First-principles data

[r²SCAN] CoPdNi14 in Amm2, neutral missing Ni atom (v(Ni)) (site 5 of 7), 48-atom cell: DOS within ~0.4 eV of E_F = 1.156 states/eV per atom, degree of spin polarisation around E_F = -74.47 %, total spin magnetic moment of the cell = 37.21 Bohr magnetons, largest local spin magnetic moment μ_spin = 2.115 Bohr magnetons
[vdW-DF2] NbWMoS6 in P3m1: DOS within ~0.4 eV of E_F = 0.263 states/eV per atom
[GGA-PBEsol] NbCo2 in Fd-3m, substitutional Na on the Nb site (Na(Nb)), 1 in 8: a-axis lattice constant = 6.651 Å, average nearest-neighbor distance at the 16-coordinate dopant site = 2.813 Å, per-atom volume change ΔV/V_0 = 0.257 %
[r²SCAN] CaPuO4 in R-3m, neutral Ca-on-Pu antisite, 24-atom cell, from the pure elements (remark: doubtful): energy of formation = 6.2 eV